α-cristobalite SiO2(101) surface with 4.9 single silanols/nm², etch step (*O)2ZrF2 + HF(g) + H2O(g) → (*O)ZrF3···*OH + H2O(g) (HF adding across the Zr-O back bond, with H2O as the proton's relay; once the site has reacted with 1 HF; Zr in place of the reacting Si atom; the site also has a dative bond to *OH), cell area 1.63 nm² | r²SCAN+rVV10 (remark: this method missed its lab check on barriers) | barrier height relative to the separated reactants: -1.66 eV
InGaZnO4 (space group P2/m), vacancy of In, Ga and Zn ordered in rows, charge 0, spin 1/2, on the In site with 6 O at a mean 2.19 Å, about C1 symmetry, nucleus: Ga with 4 O at 1.80 to 1.97 Å, 2.31 Å from the atom with the most spin | DD-PBE0 on HSE06 geometries (remark: the state is in doubt; the isotropic part lacks core polarization) | isotropic hyperfine parameter a(⁶⁹Ga): -13.9 MHz | axial hyperfine coupling constant b of ⁶⁹Ga (with A∥ = a + 2b): 0.70 MHz